Calculations on tetragonal Zn4AgY5 (P4/mmm, tetragonal) with r2SCAN yield a B0 of 67 GPa.